| Formula | System | Functional | Remark | Energy change per molecule on reaction of the gas with the uncoated surface (negative if energy is released) [eV] | Work function of the unfunctionalized surface [eV] |
|---|---|---|---|---|---|
| (100) face of bare copper | ordered monolayer of the phosphonic acid C4H11O3P (R-PO(OH)2 → RPO3H* + ½ H2, R = butyl), packing density 3.94 molecules/nm², 1 per supercell | BEEF-vdW on rev-vdW-DF2 geometries | not checked against measurements | -1.45 | 4.73 |